Simulation summary

According to r²SCAN+U+rVV10, nickel fluorosilicate (R3̄) has a shear elastic modulus of 49 GPa and a Young's modulus of 113 GPa.
At the DFT-r2SCAN level, Ag₂CuPt₃ (P3̄m1) shows a shear elastic modulus of 62 GPa and a Young's modulus of 169 GPa.
At the r²SCAN+rVV10 level, GaZnPS (R3m) shows a shear elastic modulus of 46 GPa and a Young's modulus of 118 GPa.
At the r²SCAN+rVV10 level, beryllium metaphosphate (C2/m) shows a shear elastic modulus of 26 GPa and a Young's modulus of 61 GPa.
According to DFT-r2SCAN, vanadium monoxide (Pmmn) has a shear elastic modulus of 99 GPa and a Young's modulus of 252 GPa.
At the DFT-r2SCAN level, Al₃InSb₃As (Pmc2₁) shows a shear elastic modulus of 31 GPa and a Young's modulus of 78 GPa.
According to DFT-r2SCAN, SnNi₅ (C2/m) has a shear elastic modulus of 71 GPa and a Young's modulus of 188 GPa.
According to DFT-r2SCAN, Nb₂S₃ (P6̄m2) has a shear elastic modulus of 28 GPa and a Young's modulus of 70 GPa.